r2SCAN linear response gives Zn3Fe2SiS8 (Pc) (transition: Curie) a mean-field Curie temperature by linear response of 1514 K, a Curie-Weiss temperature by linear response of -1389 K and a magnon bandwidth by linear response of 186 meV. r2SCAN gives K3 Mo2 Nb2 O12 Sr1 (C2/c, no. 15) a volume of 13 Å³/atom. r2SCAN+rVV10 predicts that Rb3NbTe4 (I-43m) has a magnetic moment of 0.0 μB/atom. r2SCAN gives Al2 Hf1 N3 (P3m1, no. 156) (remark: the magnetic order is undecided) a largest atomic moment of 0.06 μB, a magnetisation of 0.01 T and a size of the spin polarisation at Fermi level of 16 %. r2SCAN gives K1 La1 Si1 (P4/nmm, no. 129) a volume of 44 Å³/atom. r2SCAN+U gives Ge1 Mn1 O4 (Pmn2_1, no. 31) a magnetic moment of 0.0 μB/atom. r2SCAN+U fit to orders, Monte Carlo predicts that Ni2 O5 Sr2 (Pbam, no. 55) has a Curie temperature by the fit to orders of 463 K. r2SCAN gives C1 Th3 Tl1 (Pm-3m, no. 221) a bulk modulus of 89 GPa. DD-RSH-CAM with spin-orbit coupling gives rubidium hexafluorogermanate (Rb2GeF6) (Cc, no. 9) a theoretical excess of the least direct gap over the band gap by DD-RSH-CAM of 0.00 eV. r2SCAN+rVV10 gives Ba4 S1 Sb2 (I-42d, no. 122) a formation energy of -1.6 eV/atom. r2SCAN+rVV10 gives Mg1 Te6 Y2 Zr1 (P2, no. 3) (ISPIN = 1) a formation energy of -1.3 eV/atom. r2SCAN predicts that Cr1 Cu1 Fe1 Pt1 W4 (P2_1/m, no. 11) has a largest atomic moment of 3.30 μB, a magnetisation of 0.20 T, a size of the spin polarisation at Fermi level of 19 % and a lead of parallel spins over the best other order of -113 meV per magnetic atom. r2SCAN predicts that Ag3 Ge2 (C2/m, no. 12) has a volume of 20 Å³/atom. r2SCAN+U+rVV10 gives Ni1 O6 Sn1 Zr1 (P4_2nm, no. 102) a volume of 11 Å³/atom. HSE06 predicts that La4 O12 Re1 Ti2 (R-3, no. 148) has a theoretical least direct gap of 2.56 eV, a density of 7.24 g/cm³ and an energy above competing phases of 57 meV/atom. r2SCAN+U predicts that Li1 Mo1 O2 (Fd-3m, no. 227) has a theoretical band gap of 3.2 eV. r2SCAN predicts that C1 Cr1 Ti3 (C2/m, no. 12) has a density of 4.96 g/cm³, an energy above competing phases of 53 meV/atom, a cohesive energy of 5.43 eV/atom and a states at Fermi level of 0.71 per eV per atom. r2SCAN gives Zn2GaMoO5 (P3m1) a shear modulus of 40 GPa and a Young's modulus of 113 GPa. r2SCAN predicts that Al2 Ru1 Si1 (Pmma, no. 51) has a theoretical band gap of 0.0 eV. As measured, AlPO4 (phase not stated) has an optical gap of 8.1 eV. HSE06 predicts that aluminium phosphate (AlPO4) (P-1, no. 2) has a theoretical band gap of 6.5 eV. r2SCAN+rVV10 predicts that Ge1 O1 S4 V3 (P-1, no. 2) has a volume of 16 Å³/atom. r2SCAN gives Cu4 V3 (I4/mmm, no. 139) a volume of 12 Å³/atom. r2SCAN+rVV10 gives Mn2Rh2S5 (P-4m2) a formation energy of -0.8 eV/atom. r2SCAN+rVV10 predicts that Ge1 Hf2 Ni1 Te5 (R-3m, no. 166) has a density of 7.68 g/cm³, an energy above competing phases of 26 meV/atom, a cohesive energy of 4.58 eV/atom and a states at Fermi level of 0.37 per eV per atom. PBEsol+DMFT at 600 K with a fixed double counting, paramagnetic predicts that Co3 Nb5 (P4/mmm, no. 123) (double counting: fixed, bands: pbesol, kelvin: 600) has a paramagnet's gap by DMFT of 0.0 eV, a mass enhancement by DMFT of 2.17, an electronic heat capacity coefficient γ by DMFT, per formula unit of 68.9 mJ/(mol K²), a paramagnet's largest lasting local moment along one axis by DMFT of 0.98 μB and a largest instantaneous local moment along one axis by DMFT of 1.77 μB. r2SCAN predicts that Ba3 F4 P2 (P2/c, no. 13) has a bulk modulus of 48 GPa. r2SCAN predicts that In2 N5 Nb1 Zn2 (Cmc2_1, no. 36) has a volume of 14 Å³/atom. r2SCAN+U gives Ca1 Cu3 Li1 O12 Os3 (R-3, no. 148) (remark: the magnetic order is undecided) a magnetic moment of 0.2 μB/atom. r2SCAN+rVV10 predicts that In1 Sn2 Te1 (P-3m1, no. 164) has a bulk modulus of 30 GPa. r2SCAN predicts that Ba5 Hf4 K1 O18 Os1 Tc1 (P2/m, no. 10) has a formation energy of -3.1 eV/atom. r2SCAN predicts that Hf1 O6 Ru1 Zn1 (Pna2_1, no. 33) has a density of 6.43 g/cm³ and a cohesive energy of 5.39 eV/atom. r2SCAN predicts that Al2 Co1 Ga1 (C2/m, no. 12) has a density of 5.31 g/cm³, an energy above competing phases of 14 meV/atom, a cohesive energy of 4.00 eV/atom and a states at Fermi level of 0.23 per eV per atom.